Simulation summary

DD-r2SCANH gives Cs2OsO2Cl4 [I4/mmm] a calculated largest spacing between adjacent energy levels near the Fermi level of 5.656 eV and a calculated occupied-unoccupied gap of 5.656 eV.
DFT-HSE06 gives W2CrTeO12 [P1] a calculated largest spacing between adjacent energy levels near the Fermi level of 3.129 eV and a calculated occupied-unoccupied gap of 3.129 eV.